Calculated properties

DFT (LDA) gives polar orthorhombic (Pca21) ZrO2 with N on 3.12% of the anion sites and F on 3.12% of the anion sites (stress-free, Zr32O60N2F2 cell, uniform polarization reversal with the polar and spacer layers swapping roles) (remark: not checked against measurements) a switching barrier of 67.3 meV per formula unit, an energy of the reversed state relative to the start, with the dopants left in place of 52.0 meV per formula unit and a spontaneous polarization (half the charge switched along c) of 54.2 μC/cm².
r2SCAN+rVV10 gives a vacuum-separated Hf0.5Zr0.5O2 (111) slab containing 6 cation layers and constructed from the monoclinic structure (space group P21/c) (Hf and Zr in alternate planes, bare, doped with 1 Ge for Hf per 49 Å² cell, dopants in the middle layers) (remark: not checked against measurements; the k-mesh can miss a band edge) an ionisation energy (face with the higher vacuum level) of 7.17 eV, an ionisation energy (face with the lower vacuum level) of 6.95 eV, an electron affinity (face with the higher vacuum level) of 3.21 eV, an electron affinity (face with the lower vacuum level) of 2.99 eV and a calculated band gap (counting any surface states) of 3.96 eV.
DD-r2SCAN gives the F–vacancy complex (F_O–V_O) in quartz (SiO2) (P3221, #154) (net spin 0 μB at charge +3 and 1 μB at charge +2, in a metastable form at charge +3) (remark: one charge is never the lowest (negative U); the pair isn't bound at some charges; an unsure charge correction; the carrier changes its orbital on the way; one vibration describes it poorly; such barriers missed their lab check, and real ones can be far lower) a classical capture barrier from the configuration-coordinate curves (hole capture at charge +2) of 0.00 eV and a Marcus capture barrier (hole capture at charge +2) of 0.02 eV.
PBEsol (partly with r2SCAN force constants) + T-matrix and Boltzmann transport gives Mg in an interstitial position in zinc-blende InAs (charge +2, no free-carrier scattering, 1e20 defects/cm³) (remark: the same calculation in r2SCAN missed its lab check on dopants that give free carriers; the defect's scattering is probably a little low; the host's gap nearly or wholly closes in this functional) a reduction of the lattice thermal conductivity at 300 K of 30 % and an added thermal resistivity at 300 K of 21 m K/kW.
DFT-HSE06 predicts that Y on the Ge site in quartz-type GeO2 (charge +1, spin 1, about C1 symmetry, nucleus: Ge with 4 O at 1.73 to 1.78 Å, 1.78 Å from the atom with the most spin) (remark: a lower, rearranged state exists; the ground state is unsure) has a quadrupole coupling eQVzz/h of ⁷³Ge of -9.60 MHz, a field-gradient asymmetry η of 0.85, a net spin on the atom (in its Voronoi cell) of -0.005 electrons, a net s spin on the atom (in its PAW sphere) of -0.008 electrons, a net p spin on the atom (in its PAW sphere) of -0.012 electrons and a net d spin on the atom (in its PAW sphere) of 0.007 electrons.
DFT-r2SCAN gives the Ru-C pair (Ru on Mo's site and interstitial C) in Mo (Im-3m) (108-site supercell, 3.56 Å apart, sharing 2 host neighbours, C beside 6 Mo) a change in the relaxation volume on pairing of 0.0 Å³, a largest displacement of a host atom of 0.38 Å, a Bader charge of Ru of -0.82 e, a shortest Ru-Mo distance of 2.71 Å, a displacement of Ru off the lattice site of 0.05 Å and a Bader charge of C of -1.49 e.
TASK predicts that germanium substituting for hafnium near the interface of amorphous HfO2 on amorphous SiO2 (0.1 Å into the amorphous HfO2 from interface 2, at a site bonded to 7 O) (remark: one site in one model; a metastable level in HSE06; includes a wider rearrangement of the stack; not converged with the cell's size; the same calculation in HSE06 missed its lab check) has a transition level above valence band of amorphous HfO2 (-1/-2) of 2.34 eV.
DFT-HSE06 predicts that Ga on Zr's site in monoclinic ZrO2 (P21/c) (remark: a charge may not be stable; not checked against measurements) has a lowest stable charge of -3 e.
DFT-PBEsol predicts that polar orthorhombic (Pca21) HfO2 with Gd on 6.25% of the cation sites and compensating vacancies on 1.56% of the O sites ((111) film at +1% biaxial strain, one quasi-random Hf30Gd2O63 cell, uniform polarization reversal through the tetragonal structure) (remark: not checked against measurements) has a switching barrier of 61.1 meV per formula unit, an energy of the reversed state relative to the start, with the dopants left in place of 18.5 meV per formula unit and a spontaneous polarization (half the charge switched along c) of 47.2 μC/cm².
transition-state theory on r2SCAN+rVV10 gives the reaction O-SnCl3* + H2O → O-SnCl2(OH)* + HCl (co-reactant's ligand exchange; following O-H* + SnCl4 → O-SnCl3* + HCl; the grafted Sn is bonded to one O and one OH of the surface) on hydroxylated rutile SnO2(110), with 4.7 terminal OH and 4.7 bridging OH per nm² (1.29 nm² cell) (remark: this method missed its lab check on barriers; sensitive to the slab's thickness; the products lie above the transition state) a log10 of the rate constant of crossing the barrier in s⁻¹ (from the adsorbed state, 300 °C) of 4.7 and a log10 of the rate constant of crossing the barrier in s⁻¹ (from the adsorbed state, 400 °C) of 6.0.
transition-state theory on PBEsol gives a single Zn adatom at an A step (with a square microfacet) of Pd(111) (remark: the same calculation in r2SCAN+rVV10 missed its lab check on barriers; the prefactor is assumed, and may be tenfold off) a rate per path of descending the step by exchange (25 °C) of 120000 s⁻¹, a rate per path of descending the step by exchange (100 °C) of 3.4e+06 s⁻¹, a rate per path of descending the step by exchange (250 °C) of 1.6e+08 s⁻¹ and a rate per path of descending the step by exchange (400 °C) of 1.3e+09 s⁻¹.
LAK on r2SCAN geometries predicts that an O atom (bonded to 3 In; 3.34 Å from the defect) at an O vacancy holding one H (charge +1; as H on metal; the missing O was bonded to 2 In and 2 Zn; nearest metals Zn at 1.7 Å, Zn at 1.8 Å, In at 2.5 Å, In at 2.7 Å and Zn at 3.6 Å) in amorphous 3:1:1 indium-gallium-zinc oxide (remark: such values missed their lab check; a learned potential made the glass) has a quadrupole coupling C_Q of ¹⁷O of 5.71 MHz.
rev-vdW-DF2 gives the reaction SiH4* → SiH3* + H* on Si-terminated IrSi(011) (axes b < a < c) precovered with 4.4 PF3 per nm² (1.57 nm² cell) (remark: this method missed its lab check on clean surfaces' barriers; the saddle is mainly another motion than the bond's breaking) an activation barrier from the adsorbed reactant of 0.19 eV and an energy of the transition state relative to the gas-phase reactant of -0.05 eV.
DFT-r2SCAN gives vacancy-mediated migration of Mn in orthorhombic Ni2Si (Pnma, #62) (on Ni's site, paired with a vacancy of Ni, axes b < a < c) a Bader charge of Mn (in the lowest state) of 0.71 e, a magnetic moment of Mn (in the lowest state) of 3.32 μB, a relaxation volume (in the lowest state) of -0.9 Å³, a shortest Mn-Si distance (in the lowest state) of 2.47 Å and a shortest Mn-Ni distance (in the lowest state) of 2.54 Å.
G0W0@ωB97X-D3(BJ)//ωB97X-D3(BJ) gives gaseous FeOCl2 (name: dichlorooxoiron) (remark: not checked against measurements) a binding energy of occupied level 19 (counted from the highest, with levels of like energy grouped) of 16.7 eV, a binding energy of occupied level 20 (counted from the highest, with levels of like energy grouped) of 25.3 eV, a binding energy of occupied level 21 (counted from the highest, with levels of like energy grouped) of 29.2 eV and a binding energy of occupied level 22 (counted from the highest, with levels of like energy grouped) of 30.2 eV.
DFT-r2SCAN predicts that an O atom (bonded to 1 In, 1 Ga and 2 Zn; 3.54 Å from the defect) at an O vacancy with one H 3.3 Å away (charge -1; as H on metal; the missing O was bonded to 2 In and 2 Zn; the metals nearest to the vacant site are In at 1.6 Å, Zn at 1.8 Å, Zn at 2.0 Å, Zn at 2.3 Å and Zn at 3.6 Å) in amorphous 5:1:6 indium-gallium-zinc oxide (remark: not checked against measurements; a learned potential made the glass; it may ionize in a larger cell; metals trap two of the electrons, and in HSE06 such forms are almost never as stable as charge +1; without the cell's charged background, about 0.2 eV higher per unit of positive charge; with the core hole its sign may differ) has an initial-state O 1s binding-energy shift (relative to its element's mean in the defect-free film) of -0.54 eV and an initial-state O 1s binding-energy shift (relative to the same atom without the defect) of -0.38 eV.